formula & system & functional & remark & cation layer 1–2 spacing (surface layer = 1, avg. of both sides) [angstrom] & cation layer 2–3 spacing (surface layer = 1, avg. of both sides) [angstrom] & cation layer 3–4 spacing (surface layer = 1, avg. of both sides) [angstrom] \\
\hline
a free-standing (001) film of 6 cation layers cut from tetragonal (P42/nmc) Hf0.5Zr0.5O2 & indexed on a 3.6 × 3.6 × 5.2 Å cell, Hf and Zr in alternate planes, in-plane lattice relaxed, with areas as cut, bare & r2SCAN+rVV10 & not checked against measurements; the film left that phase as it relaxed, and what it became depends on the search & 2.456 & 2.740 & 2.446 \\